DFT results

Compound & System & Functional & Remark & Result \\
\hline
amorphous Ga$_2$O$_3$ (a-Ga$_2$O$_3$) & H on metal at an O vacancy holding one H (charge -1; with two electrons trapped on metals) & HSE06 on r2SCAN geometries & such values missed their lab check, which had only other elements; a learned potential made the glass; some sites aren't minima in HSE06; some sites include a lasting rearrangement of the glass & mean abs(C_Q) for ²H over 27 sites 0.077 MHz; minimum magnitude of the ²H quadrupolar coupling constant C_Q over 27 sites 0.056 MHz; maximum magnitude of the ²H quadrupolar coupling constant C_Q over 27 sites 0.103 MHz; 1σ scatter of absolute ²H C_Q values over 27 sites 0.012 MHz; average absolute quadrupolar coupling constant C_Q of H-2, 11 sites bonded to 1 Ga 0.080 MHz; average absolute quadrupolar coupling constant C_Q of H-2, 16 sites bonded to 2 Ga 0.076 MHz \\
a-Ga-Zn-O (cation ratio Ga:Zn = 1:1) & hydroxyl's H at interstitial H (charge +1) & r²SCAN & such values missed their lab check, which had only other elements; a learned potential made the glass; some sites include a lasting rearrangement of the glass & mean abs(C_Q) for ²H over the 9 sites whose O is coordinated to 1 Ga + 2 Zn 0.213 MHz; site-averaged ²H quadrupolar coupling magnitude abs(C_Q) over 5 sites with the host O bonded to 3 Zn 0.269 MHz \\
amorphous In-Ga oxide (In:Ga = 1:1) & H on metal at an O vacancy holding one H (charge +1) & r²SCAN & such values missed their lab check, which had only other elements; a learned potential made the glass; some sites aren't minima in HSE06; some sites include a lasting rearrangement of the glass & average of abs(C_Q) for hydrogen-2 over the 14 sites where it is bound to 1 In and 1 Ga 0.070 MHz \\
amorphous Ga-Zn oxide (Ga:Zn = 2:1) & H on metal at an O vacancy holding one H (charge +1) & r²SCAN & such values missed their lab check, which had only other elements; a learned potential made the glass; some sites include a lasting rearrangement of the glass & average of abs(C_Q) for hydrogen-2 over the 11 sites where it is bound to 1 Ga and 1 Zn 0.074 MHz \\
amorphous In-Zn oxide (In:Zn = 2:1) & H on metal at interstitial H (charge -1) & HSE06 on r2SCAN geometries & such values missed their lab check, which had only other elements; a learned potential made the glass; some sites may ionize in a larger cell; some sites aren't minima in HSE06; some sites include a lasting rearrangement of the glass; most sites probably have a lower form & mean abs(C_Q) for ²H over 33 sites 0.054 MHz; minimum magnitude of the ²H quadrupolar coupling constant C_Q over 33 sites 0.020 MHz; maximum magnitude of the ²H quadrupolar coupling constant C_Q over 33 sites 0.085 MHz; 1σ scatter of absolute ²H C_Q values over 33 sites 0.016 MHz; average absolute quadrupolar coupling constant C_Q of H-2, 13 sites bonded to 2 In 0.057 MHz; average of abs(C_Q) for hydrogen-2 over the 9 sites where it is bound to 1 In and 1 Zn 0.059 MHz \\